DFT (r2SCAN) predicts that an O atom (bonded to 2 In and 1 Ga; 3.81 Å from the defect) at an O vacancy with one H 2.3 Å away (charge +1; as H on metal; the missing O was bonded to 1 In, 1 Ga and 1 Zn; the metals nearest to the vacant site are In at 2.1 Å, Zn at 2.4 Å, Ga at 3.3 Å, In at 3.5 Å and Zn at 3.7 Å) in reduced-density amorphous InGaZnO4 (ρ = 5.24 g cm⁻³) (remark: not checked against measurements; a learned potential made the glass; includes a lasting rearrangement of the glass; without the cell's charged background, about 0.2 eV higher per unit of positive charge; with the core hole its sign may differ) has an initial-state O 1s core-level binding energy shift relative to the O average in the defect-free film of -0.38 eV and an initial-state ΔBE(O 1s) vs. the same atom without the defect of 0.05 eV. DFT (r2SCAN) predicts that an O atom (bonded to 4 In; 3.94 Å from the defect) at interstitial H (charge +1; as a hydroxyl; nearest metals Zn at 2.3 Å, In at 2.4 Å, In at 2.4 Å, In at 2.6 Å and In at 3.7 Å) in In-Zn-O in the amorphous phase (In:Zn at. ratio 5:1) (remark: not checked against measurements; a learned potential made the glass; without the cell's charged background, about 0.2 eV higher per unit of positive charge; with the core hole its sign may differ) has an initial-state O 1s core-level binding energy shift relative to the O average in the defect-free film of 0.16 eV and an initial-state ΔBE(O 1s) vs. the same atom without the defect of 0.02 eV.